Computed values

ZnPdF6 (R-3), Pd monovacancy; r²SCAN with HSE06 band edges (remark: further charges may be stable); (0/−) thermodynamic transition level above the valence band edge 1.94 eV; (0/−) thermodynamic transition level below the conduction band edge 1.93 eV; (−/3−) thermodynamic transition level above the valence band edge 3.62 eV; (−/3−) thermodynamic transition level below the conduction band edge 0.24 eV
Y0.738La0.262OF (P4/nmm), random alloy; DFT (r2SCAN); mean first-shell distance R for Y–O pairs 2.25 Å; mean first-shell distance R for Y–F pairs 2.52 Å; mean first-shell distance R for La–O pairs 2.36 Å; mean first-shell distance R for La–F pairs 2.59 Å